{"compound": "YGaI4", "space_group": "C2/m", "system": "sheet, 3 layers", "method": "r2SCAN+rVV10", "ionization potential (IP) [eV]": 5.4}
{"compound": "MgZnSe₂", "space_group": "Pmc2₁, No. 26", "method": "DFT-r2SCAN", "electron effective mass [m0]": 0.18}
{"compound": "CN", "space_group": "Pnnm, No. 58", "system": "point defect Be_N, 6.25% Be", "method": "r2SCAN+rVV10", "net magnetic moment of the simulation cell (spin only) [μ_B]": 1, "highest spin moment of any atom [μ_B]": 0.230}
{"compound": "Sr₂Au₄InGa₃", "space_group": "P-4m2, No. 115", "system": "point defect V_Au⁰ (site 3 of 3), 30-atom cell, from the pure elements", "method": "DFT-PBEsol", "defect formation enthalpy ΔH_f [eV]": 1.4}
{"compound": "Y₃LuS₃O₄", "space_group": "Amm2, No. 38", "method": "DFT-PBEsol", "ΔE_f [eV/atom]": -3.0}
{"compound": "Sn3Se4", "system": "Ga substituting for Sn (site 1 of 2) in a sheet, 1 in 12", "method": "r2SCAN+SOC", "remark": "doubtful: the cells may differ in a second way, such as a distortion that only some of them made, so their differences needn't come from the stated change", "WF [eV]": 5.4}
{"compound": "FrRb2Ag3Sb2", "space_group": "R-3m", "system": "neutral Fr vacancy, 32-atom cell", "method": "DFT-r2SCAN", "highest spin moment of any atom [μ_B]": 0.054}
{"compound": "VCr₅", "space_group": "Cmmm, No. 65", "method": "MACE-MPA-0 (machine-learned potential)", "average volume per atom [Å³ per atom]": 12}
{"compound": "Ga₄VO₈", "space_group": "C2/m, No. 12", "system": "point defect Sn_Ga (4-fold site), 1 in 8", "method": "DFT-r2SCAN", "ΔE_sub [eV]": 2.5}
{"compound": "Fe₁₅GaAl₄", "space_group": "P4/mmm, No. 123", "system": "point defect Os_Fe (site 3 of 6), 6.67% Os", "method": "optB88-vdW", "near-Fermi-level density of states (DOS, window half-width ≈ 0.4 eV) [states/eV per atom]": 0.793, "spin polarization near the Fermi level [%]": -29.23, "net magnetic moment of the simulation cell (spin only) [μ_B]": 32.3, "highest spin moment of any atom [μ_B]": 2.321}
{"compound": "In₂Ga₂P₃As", "system": "(11-20)-cut slab, about 10 Å thick (on the ordered crystal's own axes)", "method": "DFT-HSE06", "conduction band minimum below the vacuum level [eV]": 3.5}
{"compound": "Y₂TeS", "space_group": "P6₃/mmc, No. 194", "system": "point defect V_S⁰, 32-atom cell, from the pure elements", "method": "DFT-r2SCAN", "defect formation enthalpy ΔH_f [eV]": 5.2}